First-principles data

With HSE06 hybrid DFT, we obtain for Gd3LuTi4O14 (No. 5) a theoretical electronic band gap of 4.50 eV.
With r2SCAN meta-GGA, we obtain for Mg2CoNiIr2 (No. 40) a magnetization M of 0.00 μB/atom.
Calculations on Ba3(P2S6)S (No. 173) with DD-r2SCANH with spin-orbit coupling yield a theoretical electronic band gap of 4.25 eV.
With r2SCAN meta-GGA, we obtain for ThP2O7 (No. 4) an E_f of -2.97 eV per atom.